Simulation summary

- a-InGaZnO4 model prepared by cooling at 270 K/ps, O atom (bonded to 2 In and 2 Zn; to 3 In and 1 Zn without the defect; 2.26 Å from the defect) at an O vacancy holding one H (charge +1; as H on metal; the missing O was bonded to 1 In and 3 Zn; nearest metals Zn at 1.9 Å, Zn at 2.3 Å, In at 2.6 Å, Zn at 2.9 Å and Ga at 3.2 Å): r²SCAN (remark: not checked against measurements; a learned potential made the glass; includes a lasting rearrangement of the glass; without the cell's charged background, about 0.2 eV higher per unit of positive charge; with the core hole its sign may differ) initial-state oxygen 1s core-electron binding energy minus its mean value in the film without defects 0.49 eV, initial-state O 1s core-level binding energy shift relative to the same atom in the defect-free structure 0.60 eV